| Compound | Space group | Functional | Magnetic moment [μB/atom] |
|---|---|---|---|
| PbAuCl<sub>6</sub> | C2/m, monoclinic | r²SCAN+rVV10 | 0.00 |